First-principles data

compound & symmetry & system & method & remark & result \\
\hline
Mg3Y3Pt2Cu & P31m & - & DFT-HSE06 & - & N(E) within ~0.4 eV of E$_F$ 0.588 states/eV per atom \\
orthorhombic Zr-Au-Ga compound ZrAuGa(010) surface & No. 62 & 8.0 Å slab & DFT-r2SCAN & - & average nearest-neighbor distance 2.643 Å; geometric slab thickness excluding atomic radii 6.628 Å; minimum distance between any two atoms 2.495 Å \\
monoclinic tin platinum sulfide Sn$_2$PtS$_6$ & No. 12 & freestanding sheet, thickness 1 layer & r²SCAN+D3(BJ) & - & formation energy -0.5 eV atom⁻¹ \\
monoclinic Ba-Mg-Ag-Al compound Ba$_2$MgAgAl$_4$ & No. 12 & - & r²SCAN+SOC & - & N(E) within ~0.4 eV of E$_F$ 0.608 states/eV per atom \\
rhombohedral zinc rhenium fluoride ZnReF$_6$(11$\bar{2}$0) surface & No. 148 & 7.8 Å slab & DFT-HSE06 & - & CBM depth below vacuum 4.4 eV \\
Fe2Co3Ni2 & C2/m & (100) surface, 11.5 Å film & DFT-r2SCAN & - & surface formation energy 2.6 J/m^2 \\
A15 Nb3Si & Pm-3n & Mn substituting for Nb, 1 in 24 & MACE-MPA-0 (machine-learned potential) & - & substitutional energy 0.3 eV \\
orthorhombic hafnium titanium molybdenum nitride Hf$_2$TiMoN$_2$(010) surface & No. 38 & 3.7 Å slab & HISS & doubtful: it includes the strain energy of another functional's geometry & surface formation energy 2.9 J/m^2 \\
monoclinic potassium manganese sulfide K$_2$Mn$_3$S$_4$ & No. 13 & neutral missing manganese atom (V$_{Mn}$) (site 2 of 2), 36-atom cell, chemical potentials of the pure elements & r²SCAN+rVV10 & not the ground state & formation energy E$_f$ 2.2 eV \\
Hf4GeSi & I422 & (100) surface, 13.1 Å film & DFT-r2SCAN & - & N(E) within ~0.2 eV of E$_F$ 0.559 states/eV per atom \\
monoclinic Co-Ag-Cu compound Co$_2$Ag$_2$Cu$_3$(001) surface & No. 12 & 11.8 Å slab & PBEsol+DMFT & - & computed energy band gap 0.0 eV \\
trigonal CrLaP$_2$O$_8$ & No. 147 & tin on the phosphorus site (Sn$_{P}$), 1 of 6 replaced & DFT-r2SCAN & - & lattice parameter a 4.936 Å; lattice constant c 6.932 Å; ⟨d⟩ from the doped site to its 4 NNs 1.933 Å; per-atom volume change ΔV/V$_0$ 2.457 % \\
Y2Sn3Sb & I41/amd & - & DFT-r2SCAN & - & lattice parameter a 4.342 Å; lattice constant c 33.98 Å \\
orthorhombic potassium indium selenide KInSe & No. 63 & - & TASK & - & hole effective mass m$_h$* harmonically averaged over directions 0.109 m_0 \\
tetragonal Al$_2$Ga$_3$N$_2$P$_3$ & No. 119 & neutral gallium-on-aluminum antisite defect (Ga$_{Al}$), 50-atom cell, chemical potentials of the pure elements & r²SCAN+D4 & - & formation energy E$_f$ 1.0 eV \\
tetragonal Fe-Al compound Fe$_2$Al(001) surface & No. 141 & 16.7 Å slab & DFT-r2SCAN & - & computed energy band gap 0.0 eV \\